crystal	symmetry	theory	remark	result
rhombohedral Mg<sub>9</sub>Si<sub>5</sub>	R-3	r2SCAN meta-GGA	-	mean electron mass 0.31 electron masses
hexagonal La<sub>2</sub>Si<sub>3</sub>Zn<sub>6</sub>	P-62m	r2SCAN meta-GGA	metallic, and in good metals electrons carry most of the heat	bulk over shear modulus 1.39; longitudinal sound speed 5.26 km/s; transverse sound speed 3.19 km/s; mean sound speed 3.52 km/s; Debye temperature 396 K; minimum lattice thermal conductivity 0.92 W/(m K)
orthorhombic BaIn<sub>3</sub>Rh<sub>2</sub>	Cmcm	r2SCAN meta-GGA	-	energy of formation -0.6 eV per atom
hexagonal Dy<sub>3</sub>FeGaSe<sub>7</sub>	P6<sub>3</sub>	HSE06 hybrid DFT	4f levels left out	calculated least direct gap 2.48 eV
tetragonal MnPd<sub>7</sub>Sb<sub>2</sub>	I4/mmm	r2SCAN meta-GGA	-	electrons per atom (filled shells, Sb 5p) 3.2; band centre from the Fermi level (filled shells, Sb 5p) -4.24 eV
monoclinic CsF<sub>3</sub>H	P2<sub>1</sub>/c	HSE06 hybrid DFT	-	calculated band gap 4.2 eV
orthorhombic PtScZnZr	Pmmm	r2SCAN meta-GGA	-	reflectance (450 nm) 43 %; reflectance (550 nm) 49 %; reflectance (633 nm) 55 %; reflectance (650 nm) 56 %
Cs4ThMo4O16	P2/c	r2SCAN meta-GGA	-	field gradient Vzz (Th) -25.6 ×10²¹ V/m²; field gradient's asymmetry (Th) 0.53; quadrupole coupling size (Th) 1926 MHz; highest NQR line (Th) 550 MHz